Calculated properties

Compound; Symmetry; Method; Calculated VBM–CBM gap [eV]
Ga12Al11ReN24; R3; r²SCAN; 0.6
AcWO4Cl; C2/m; an optimally tuned hybrid with spin-orbit coupling; 7.0
Rb8Sr8BiV7O32; P1; r²SCAN; 2.7
Y4GaTe3; Cmcm; r²SCAN; 0.0
Ca4Pb4Mg4W3TeO24; P1; HSE; 3.6
K2PbSi3O9; P6_3/m; HSE; 4.3
Si5O4N4; Pmc2_1; HSE; 6.5
KCuZrTeSe2; C2/m; r²SCAN; 0.0
Na3Ga3W2O12; Ia-3d; r²SCAN; 3.1
YNbMoAl4; I-4m2; r²SCAN; 0.0
La2ThV2N6; I4/mmm; r²SCAN; 0.0
Cd2PCl; I-42d; HSE; 1.9
SrCd2Sb2; P-3m1; HSE06 with spin-orbit coupling; 0.4
NaAcN2H2; C2/m; r²SCAN; 2.3
Ca2Bi2O7; C2/c; G0W0 with spin-orbit coupling; 2.1
Sc4Zr2Ti3Al19; P4/mmm; r²SCAN; 0.0